First-principles data

* CrPd9Ag2 (space group P4/mmm), Mo_{Cr} defect, on 1 of 4 sublattice sites: DFT (PBEsol) (remark: not the ground state) lattice parameter a 3.899 Å, c-axis lattice parameter 11.65 Å, average of the 12 shortest interatomic distances from the doping site 2.703 Å, volume change per atom 0.340 %
* Sr4ZnIn (space group P4/mmm): r2SCAN meta-GGA lattice parameter a 4.011 Å, c-axis lattice parameter 14.57 Å, density 3.761 g/cm3, ⟨dNN⟩ 3.433 Å, shortest interatomic contact 3.382 Å
* Mg4CdZn3O8 (space group Pm): r2SCAN meta-GGA lattice parameter a 5.715 Å, length of lattice vector b 3.295 Å, c-axis lattice parameter 10.49 Å
* GaAlSb2 (space group Pca2_1): r2SCAN meta-GGA lattice parameter a 7.538 Å, length of lattice vector b 7.538 Å, c-axis lattice parameter 7.533 Å, density 5.280 g/cm3, ⟨dNN⟩ 2.632 Å, shortest interatomic contact 2.624 Å
* KAuC2 (space group P4/mmm), Ag_{Au} defect, on 1 of 8 sublattice sites: r2SCAN meta-GGA lattice parameter a 4.252 Å, c-axis lattice parameter 5.205 Å, average of the 2 shortest interatomic distances from the doping site 2.003 Å, volume change per atom 0.201 %
* Ca4AsBiO (space group I4mm): r2SCAN meta-GGA lattice parameter a 4.611 Å, c-axis lattice parameter 16.36 Å
* SrZnF5 (space group C2/c), K_{Sr} defect, on 1 of 4 sublattice sites: r2SCAN meta-GGA lattice parameter a 9.378 Å, length of lattice vector b 6.593 Å, c-axis lattice parameter 8.028 Å, average of the 7 shortest interatomic distances from the doping site 2.587 Å, volume change per atom 1.367 %
* Ag2AlBO4 (space group I-4), In substituting for Al, 1 in 4: r2SCAN meta-GGA lattice parameter a 4.861 Å, c-axis lattice parameter 7.602 Å, average of the 4 shortest interatomic distances from the doping site 2.039 Å, volume change per atom 3.377 %